Calculations on In4S (I4/m) with r²SCAN+rVV10 yield an E_form of -0.1 eV per atom.

Calculations on Ba3Sn2P4 (P21/c) with r²SCAN+rVV10 yield a κL along the highest-κ direction at room temperature (r2SCAN, BTE) of 3.00 W/mK.